DFT results

We ran r2SCAN+rVV10 on OH/H₂O-terminated GaN(0001) (3:1, one ligand on every top Ga) after OH-to-Cl exchange at 8.6 sites/nm² (1.05 nm² cell) (remark: a rebuilt layer, which a real surface needn't reach; from a provisional projection; the polar slab has an unscreened field; the starting surface has a lower form) and found that its mean Cl-Ga ICOHP (added Cl bonded to 1 Ga) is -6.90 eV and its mean Cl-Ga bond order ICOBI (added Cl bonded to 1 Ga) is 0.86. When electron-impact ion-pair formation from gas-phase Ir(CO)₃(NO) producing Ir(CO)₂(NO)⁻ and CO⁺ is calculated with ωB97M-V//ωB97X-D3(BJ) (remark: not checked against measurements), the thermochemical threshold energy at 0 K is 13.32 eV. When an N atom (in a molecule with no bond to the surface; bonded to 2 C and Si; accepting an H bond from O) of intact adsorbed SiH3(NiPr2) on (101) surface of α-cristobalite SiO₂ with a single-silanol density of 4.9 nm⁻² (coverage 0.61 per nm²) is calculated with HSE06 ΔSCF on r2SCAN+rVV10 geometries (remark: its lab check passed, but had no case like this), the core-level N 1s binding energy (from the vacuum level of the adsorbate-free surface, calibrated to one measured line) is 404.16 eV. When gaseous Pt(C2H4)(CO)3⁻ (doublet, in loosely held pieces, anion of: tricarbonyl(ethylene)platinum) is calculated with ωB97X-D3(BJ), the Hirshfeld charge on the Pt atom is -0.01 e and the Hirshfeld spin population on the Pt atom is 0.17.